Co<sub>3</sub>Cu<sub>2</sub>NiPt<sub>2</sub>Ru<sub>8</sub> in I4mm, #107 was studied in DFT (r2SCAN) (remark: doubtful: the cell isn't fully relaxed), where its average volume per atom equals 12.9 Å^3/atom.
Within DFT-PBEsol, Cd<sub>6</sub>OS<sub>5</sub> in R3, #146 is found to have an average volume per atom of 22.9 Å^3/atom.
MoNb<sub>6</sub>W in Cmmm, #65 was studied in SevenNet-l3i5 (machine-learned potential), where its average volume per atom equals 17.8 Å^3/atom.
Within DFT (r2SCAN), α-CsReO4 in I41/amd is found to have an average volume per atom of 21.5 Å^3/atom.